DFT results

Zn on Al's site near the interface of amorphous Al2O3 on amorphous InGaZnO4 (2.0 Å into the amorphous Al2O3 from interface 2, at a site bonded to 4 O) was studied in r²SCAN (remark: one site in one model; a metastable level in HSE06; the glass itself may hold the carrier; the same calculation in HSE06 missed its lab check), where its transition level above valence band of amorphous InGaZnO4 (0/-1) equals 0.24 eV.
The band of the Si-O stretch of OH bonded to Hf and Si (one mode per cell) at the reacting site after the step O-H* + O-Hf(OMe)3* → (O)2Hf(OMe)2* + MeOH (earlier: Hf(OMe)4 monomer binds at O-H and loses OMe as MeOH) on amorphous SiO2 with 4.1 OH/nm² (cell area 1.5 nm²) was studied in rev-vdW-DF2 (remark: such values missed their lab check in r2SCAN+rVV10; one small patch, and a learned potential made the glass; the product may have lower forms), where its harmonic wavenumber equals 796 cm-1.
A S dopant on a N site next to a Fe dopant on a Ga site in hexagonal GaN (charge 0, spin 2, about Cs symmetry, nucleus: S with 3 Ga at 2.23 to 2.24 Å and 1 Fe at 2.29 Å, part of the defect, 2.29 Å from the atom with the most spin) was studied in r2SCAN on HSE06 geometries, where its quadrupole coupling eQVzz/h of ³³S equals 5.48 MHz and its net spin on the atom (in its Voronoi cell) equals 0.066 electrons.
Within r2SCAN+rVV10, one Mo atom adsorbed on the Ag(111) slab with an applied equibiaxial tensile strain of 3% is found to have a distance to the nearest Ag atom (at its lowest site) of 2.81 Å, a height above the clean surface's outermost atom (at its lowest site) of 2.19 Å, a Bader charge (at its lowest site) of 0.35 e, a magnitude of its Hirshfeld spin moment (at its lowest site) of 4.66 μB and an energy in the hcp hollow less that in the fcc hollow of 0.009 eV.
Within PBEsol on HSE06 geometries, C on O's site next to Sr on Hf's site in monoclinic HfO2 (space group P21/c) (charge -1, spin 1/2, on the O site with 3 Hf at a mean 2.08 Å, about C1 symmetry, nucleus: Hf with 7 O at 2.04 to 2.23 Å, 3.11 Å from the atom with the most spin) is found to have a net spin on the atom (in its Voronoi cell) of 0.012 electrons.
Within r²SCAN, the Nb vacancy on Nb/Si-terminated C40 NbSi2(11-20) (ideal cut, lowest-energy termination) (remark: not checked against measurements; a lower path may exist; may not be converged with the cell's size; this ideal face wouldn't be stable in equilibrium) is found to have a Vineyard attempt frequency (along [001]) of 83 THz and a magnitude of the saddle's imaginary frequency (along [001]) of 2.1 THz.
Within PBE0-D3(BJ)//ωB97X-D3(BJ), the gas-phase dissociative ionization e⁻ + PH2(hmds) → PH(hmds)⁺ + H + 2 e⁻ (hmds: bis(trimethylsilyl)amido) (remark: not checked against measurements) is found to have a thermochemical threshold energy at 0 K of 9.52 eV.
An In atom (neighbours O at 2.13, 2.14, 2.17, 2.20, 2.24 and 2.62 Å; nearest metal Ga at 3.01 Å; 4.86 Å from the defect) at an O vacancy holding one H (charge 0; as H on metal; the missing O was bonded to 2 In and 2 Ga; nearest metals Ga at 1.9 Å, Ga at 2.1 Å, In at 2.2 Å, In at 2.6 Å and Ga at 3.4 Å) in a-InGaO (In:Ga = 2:1) was studied in HSE06 on r2SCAN geometries (remark: not checked against measurements; a learned potential made the glass; the structure isn't a minimum in HSE06; it may ionize in a larger cell; this method's Ga and In couplings were 30 to 70% too small in two measured radicals; the isotropic part lacks core polarization; this form is never the stable one in HSE06), where its isotropic ¹¹⁵In hyperfine coupling equals 147 MHz, its principal ¹¹⁵In hyperfine value (smallest in size) equals 144 MHz, its principal ¹¹⁵In hyperfine value (middle in size) equals 144 MHz and its principal ¹¹⁵In hyperfine value (largest in size) equals 152 MHz.